crystal, symmetry, system, method, remark, maximum zone-center phonon frequency (no LO-TO splitting) [cm-1]
ordered Sn0.5Ge0.25Si0.25, R3m, -, PET-OMAD-S (machine-learned potential), without LO-TO splitting, 331
Mo2W2Ta, I4/mmm, -, GGA-PBEsol, without LO-TO splitting, 252
RaRbF6, Pm-3, "+2% uniaxial deformation along [001], cell otherwise fixed", PET-MAD-S 1.6 (machine-learned potential), without LO-TO splitting, 259
Zn6CuMn, P4/mmm, -, r²SCAN, without LO-TO splitting, 224
MnNb4, I4/m, -, GGA-PBEsol, without LO-TO splitting, 258
Zr3Se5Te, P3m1, -, r2SCAN+D3(BJ), without LO-TO splitting, 260
HfCuAgSe3, Cmcm, -, PET-OMAD-S (machine-learned potential), without LO-TO splitting, 210
GaInZrY, P4mm, -, GGA-PBEsol, without LO-TO splitting, 200
CuTiB, Cmcm, "(001) biaxial strain, ε = -1.5%", GGA-PBEsol, without LO-TO splitting, 853
AlInGa2As3Sb, Amm2, +4.5% biaxial strain in the (001) plane, GGA-PBEsol, without LO-TO splitting, 298
Ir3Ru2NiSc6, C2/m, uniaxially strained by +1% along [010], CHGNet 0.3.0 (machine-learned potential), without LO-TO splitting, 183
SrAlF6, Fm-3m, -, HSEsol, without LO-TO splitting, 601
CuNiIr, I4mm, P = 5 GPa, GGA-PBEsol, without LO-TO splitting, 278
ordered Cd0.75Zn0.25S0.25Te0.75, R3m, "under biaxial strain of +3% in the (11-20) plane, other dimensions fixed", r²SCAN, without LO-TO splitting, 248
Zn2HgAsI3, Pm, -, GGA-PBEsol, without LO-TO splitting, 257
HfZnAg2Te4, I-4, -, r²SCAN, without LO-TO splitting, 185